| formula | system | method | remark | electric quadrupole coupling constant C_Q of the O-17 nucleus [MHz] | EFG tensor asymmetry |
|---|---|---|---|---|---|
| amorphous InGaZnO₄ with a low mass density of 5.24 g cm⁻³ | O atom (bonded to 2 Ga and 1 Zn at 1.84 to 1.97 Å), pristine, quenched model 2 | r2SCAN | such values missed their lab check; a learned potential made the glass | 4.46 | 0.42 |